DFT (PBEsol) predicts that MgZn$_2$O$_3$ in P3m1 (+2% biaxial strain in the (0001) plane) has an elastic strain energy of 7.062 meV atom⁻¹ and a half-trace of the in-plane stress tensor (compression negative) of 4.880 GPa. HSE06+BSE predicts that SrSiF$_6$ in Fm$\bar{3}$m has an exciton binding energy (lowest direct state) of 2.195 eV and an index of refraction at 589 nm (excitons included) of 1.392. DFT-LDA gives Y$_2$Co$_2$SiGe in Imma a density of states within about 0.4 eV of the Fermi energy of 0.897 states/eV per atom. HSE06 hybrid DFT predicts that FeNiCu2 in P4mm has a formation enthalpy of -0.01 eV/atom.